DFT results

| compound | case | functional | remark | shortest bond from adsorbate As to surface Rh [Å] | largest change in As-H bond length on adsorption [Å] |
|---|---|---|---|---|---|
| AsH3 on clean Rh(111) | associative (non-dissociative) adsorption at 1.01 nm⁻² | r2SCAN+rVV10 | at best metastable, as a reacted form is lower in r2SCAN+rVV10 | 2.34 | -0.009 |